First-principles data

[Tersoff (force field)] β-quartz silicon(IV) oxide, -4.5% [1-100] uniaxial strain: energy relative to the unstrained cell = 7.373 meV/atom, uniaxial stress, positive in tension = -3.465 GPa
[PET-OMAD-S (machine-learned potential)] As3Ga4Sb (space group No. 160), -1.6% biaxial strain parallel to (0001): energy relative to the unstrained cell = 5.154 meV/atom, mean in-plane stress, positive in tension = -2.175 GPa